First-principles data

Task: estimate the ωB97X-D3(BJ) result for gaseous W(SiCl(OSiH3)2)Cl4.
Answer: dipole moment 2.09 D

Task: estimate the ωB97X-D3(BJ) result for gaseous Al(CH3CH(CH3)O)(CH3)2.
Answer: dipole moment 0.99 D